DFT results

formula & system & theory & remark & result \\
\hline
clean ($\bar{1}$11)-oriented monoclinic HfO$_2$ surface & surface O atom (bonded to W of the adsorbate; 2.7 Å above the adsorbate-free surface's top heavy atom) beside the adsorbed product of the step WF5* → WF4* + F* (earlier: WF6 dissociates at its bond to F), surface concentration Γ = 0.76 nm⁻² & HSE06 ΔSCF on r²SCAN+rVV10 geometries & its lab check passed, but had no case like this; the product may have lower forms; less sure, as electrons probably drifted into a level that the hole pulls down & core-level O 1s binding energy (from the vacuum level of the adsorbate-free surface, calibrated to one measured line) 536.91 eV; core-level O 1s binding-energy shift (relative to the substrate's own line) 1.43 eV \\
gallium zinc oxide (amorphous, 1 Ga per 5 Zn) & O atom (bonded to 4 Zn; 3.22 Å from the defect) at an O vacancy (charge 0; the missing O was bonded to 4 Zn; nearest metals Zn at 1.3 Å, Zn at 1.7 Å, Zn at 1.8 Å, Zn at 2.9 Å and Zn at 3.5 Å) & DFT-r2SCAN & not checked against measurements; a learned potential made the glass; with the core hole its sign may differ & initial-state O 1s binding-energy shift (relative to its element's mean in the defect-free film) -0.28 eV; initial-state O 1s binding-energy shift (relative to the same atom without the defect) -0.20 eV \\